Crystal	Symmetry	Case	Method	Remark	Result
SiH3N(CH3)2* → N(CH3)2* + SiH3* on tetragonal WSi2(112) (Si-terminated) with 6.4 Br/nm² preadsorbed	-	slab cell with a surface area of 1.24 nm²	harmonic transition-state theory on rev-vdW-DF2	this method missed its lab check on clean surfaces' barriers; the layer has a lower arrangement that the search missed; the surface itself rearranges; may be too fast, as any rise to the separated fragments isn't counted	log10 of the probability of reaction per impinging gas molecule at 300 °C, provided the layer does not block it -19.0
bare monoclinic HfO2(-111)	-	reaction SiH3(NiPr2) → SiH3* + NiPr2* (dissociative adsorption), 1.31 nm² cell	r2SCAN+rVV10	this method missed its lab check on barriers; a higher saddle may lie on the way	intrinsic activation energy (adsorbed state to transition state) 0.07 eV; barrier height measured from the separated reactants -1.41 eV; activation energy of the backward reaction 0.02 eV; overall Ea (max. rise from any state to a later state) 0.07 eV
the reactant complex of the gas-phase abstraction Pt(CH3)2(cod) + NH2 → Pt(cyclo[CH2CH2CHCHCH2CHCHCH])(CH3)2 + NH3	-	doublet; cod: 1,5-cyclooctadiene	ωB97M-V//ωB97X-D3(BJ)	not checked against measurements	relative enthalpy at 298 K (vs. separated reactants) -34.0 kJ/mol
α-cristobalite SiO2(101) surface with 4.9 single silanol groups per nm²	-	band of the rock of CH3 bonded to O (6 modes per cell) at the reacting site after the step Hf-O-H* + Ti(OMe)4 → Hf-O-Ti(OMe)3* + MeOH (earlier: HfCl4 binds at O-H and loses Cl as HCl, then H2O replaces the grafted group's Cl with OH, releasing HCl (three times)), 1.6 nm² per periodic cell	PBEsol	not checked against measurements; the product may have lower forms	absolute IR intensity A per cell (E-field perpendicular to the surface) 10 km/mol
ordered Hf0.5Zr0.5O2	Pc	vacancy–Sc defect pair (V_O–Sc_Hf), +1 charge state, polar o-phase, Hf and Zr ordered on alternate (001) planes, O site with O–Hf = 2.04–2.13 Å (×2) and O–Zr = 2.17 Å (×1)	r²SCAN	-	O Bader charge averaged over 2 atoms located 3.1 Å from the center of the defect -1.32 e; Bader partial charge q on one zirconium atom lying 3.2 Å from the defect center 2.63 e; Bader partial charge q on one oxygen atom lying 3.2 Å from the defect center -1.32 e; Bader partial charge q on one hafnium atom lying 3.2 Å from the defect center 2.60 e; Bader partial charge q on one oxygen atom lying 3.3 Å from the defect center -1.36 e; Bader partial charge q on one oxygen atom lying 3.4 Å from the defect center -1.34 e
ZrO2 (polar orthorhombic, No. 29) doped with V on 6.25% of cation sites and N on 3.12% of anion sites	-	cell and ions relaxed to zero stress, single Zr30V2O62N2 SQS cell	LDA	not checked against measurements	mean optical dielectric constant 5.75
P-4m2 phase of GaAlAs2 with beryllium substituted for 3.12% of its gallium atoms (3.4×10²⁰ dopants per cm³)	-	atomically ordered alloy, neutral dopants on a regular lattice, r2SCAN cell of the dopant-free crystal, SOC off	TASK on r2SCAN geometries	not checked against measurements	free-hole-to-acceptor ratio p/NA 1
aqueous-phase hydrolysis of the Y-O linkage by water in the Y(OH)2(H2O)-OY(OH)2(H2O) cluster representing Y2O3	-	pure-water hydrolysis, 3 explicit water molecules added	LC-ωPBE-D3(BJ)/SMD//B3LYP-D4	this method missed its lab check; the change with temperature is unreliable; the metal has fewer neighbors than in many solids, so may react far more easily than its film; the metal may hold too few waters; ωB97M-V's barriers on metals are below measured ones; forms with a further bridge, which can be much lower, were left out	log10 of the per-bond transition state theory rate in s⁻¹ at 80 °C in pure H2O 7.2; log10 of the per-bond transition state theory rate in s⁻¹ at 160 °C in pure H2O 8.0
β-Ga2O3	-	Zn–Fe defect pair (Zn_Ga–Fe_Ga), charge +1, spin 3/2, on the Ga site with 4 O at a mean 1.84 Å and the Ga site with 6 O at a mean 2.00 Å, about C1 symmetry, nucleus: O with 1 Fe at 1.90 Å and 3 Ga at 1.92 to 2.17 Å, 1.9 Å from the atom with the most spin	HSE06	the ground state is unsure	isotropic part of the ¹⁷O hyperfine tensor -2.15 MHz; ¹⁷O dipolar hyperfine coupling T (A∥ = a_iso + 2T) 5.01 MHz; electric quadrupole interaction constant eQV_zz/h of O-17 -5.46 MHz; EFG asymmetry parameter η 0.67; Voronoi spin population of the atom -0.073 electrons; p-orbital spin population in the atom's PAW sphere -0.068 electrons
amorphous In-Zn oxide (In:Zn = 2:1)	-	O atom (bonded to 3 In and 1 Zn; 2.80 Å from the defect) at an O vacancy with one H 3.7 Å away (charge -1; as H on metal; the missing O was bonded to 1 In and 2 Zn; the metals nearest to the vacant site are Zn at 1.7 Å, In at 1.8 Å, Zn at 1.8 Å, Zn at 3.0 Å and In at 3.4 Å)	r²SCAN	not checked against measurements; a learned potential made the glass; it may ionize in a larger cell; metals trap two of the electrons, and in HSE06 such forms are almost never as stable as charge +1; without the cell's charged background, about 0.2 eV higher per unit of positive charge; with the core hole its sign may differ	O 1s XPS binding energy shift (initial-state approximation) referenced to the mean of all O sites in the defect-free film 0.37 eV; initial-state O 1s core-level shift (CLS) from the same atom's binding energy in the pristine structure 0.13 eV
dissociation of adsorbed SiF3I into adsorbed SiF3 and adsorbed I on the Si-terminated (021) surface of ZrSi2 (c < a < b setting)	-	-	optB88-vdW//rev-vdW-DF2	the same calculation in rev-vdW-DF2 missed its lab check; the saddle is mainly another motion than the bond's breaking	activation barrier relative to the adsorbed reactant 0.11 eV; transition-state energy relative to the gas-phase reactant -0.35 eV
ZB InP	-	Nb on the In site, charge-state-specific ground-state geometry	HSE06	-	ΔE^f (q = 0, hydrostatic, ΔV/V0 = -1.5%) -23 meV; ΔE^f (q = 0, hydrostatic, ΔV/V0 = +1.5%) 23 meV; change in defect formation energy at -2% biaxial strain in the (001) plane, most favorable orientation, charge state 0 -36 meV; change in defect formation energy at +2% biaxial strain in the (001) plane, most favorable orientation, charge state 0 24 meV; strain-induced shift in formation energy for the lowest-energy defect orientation, uniaxial stress along [110], -1% strain, q = 0 -8 meV; strain-induced shift in formation energy for the lowest-energy defect orientation, uniaxial stress along [110], +1% strain, q = 0 6 meV
h-BN	-	O–O defect pair (O_N–O_N), at the measured lattice, charge +1, spin 1/2, about Cs symmetry, nucleus: N with 3 B at 1.42 to 1.46 Å, 2.89 Å from the atom with the most spin, mean of 2 alike	PBEsol on HSE06 geometries	-	isotropic ¹⁴N hfcc 0.47 MHz; nitrogen-14 anisotropic hyperfine parameter (A∥ − a)/2 -0.15 MHz; e²Qq/h (¹⁴N) 0.19 MHz; Voronoi spin population of the atom 0.004 electrons
aqueous equilibrium [Ni(C10H12N2O8)(H2O)]²⁻ ⇌ [Ni(C10H12N2O8)(OH)]³⁻ + H⁺	-	ligand, in any protonation state: ethylenediaminetetraacetate	PBE0-D3(BJ)/SMD//B3LYP-D4 with no outer waters and a literature proton hydration energy	the same calculation in ωB97M-V/SMD missed its lab check; the method's mean absolute error on like measurements is 4.1 log units; a species may have a lower form	acid ionization constant (pK_a) at 25 °C 20.8
bare W(110)	-	Si atom (in C8H21N2Si; bonded to 2 H and 2 N, and to 2 W of the surface) of reacted SiH2(NEt2)2 (split into C8H21N2Si (on W) and H (on W)), coverage 0.67 per nm²	r2SCAN ΔSCF on r2SCAN+rVV10 geometries	not checked against measurements; other products may be lower	core-level Si 2p3/2 binding-energy shift (relative to Si bonded to 2 H and 2 N in gaseous SiH2(NEt2)2, after adding the adsorbate-free surface's work function) -0.52 eV; initial-state part of the Si 2p3/2 shift (relative to Si bonded to 2 H and 2 N in gaseous SiH2(NEt2)2, after adding the adsorbate-free surface's work function) 2.22 eV; final-state (screening) part of the Si 2p3/2 shift (relative to Si bonded to 2 H and 2 N in gaseous SiH2(NEt2)2, after adding the adsorbate-free surface's work function) -2.74 eV
OH- and H-passivated Si(100)-2×1 (one of each per dimer, OH lining one side of the row and H the other)	-	Cl atom (in Cl2Si; bonded to Si; one of 2 alike) of reacted SiCl2 (turned into Cl2HOSi (with OH from the slab, on Si)), 0.85 nm⁻² coverage	r2SCAN on r2SCAN+rVV10 geometries	the surface is metastable, as it has a lower form; other products may be lower	ground-state QTAIM charge of Cl -0.76 e; Bader charge of Cl with the core hole (hole charge included) 0.01 e; number of electrons gained by the adsorbate on core-hole formation from Bader analysis, which overestimates the charge transfer 0.48; initial-state Cl 2p3/2 CLS range over like atoms (max − min) 0.27 eV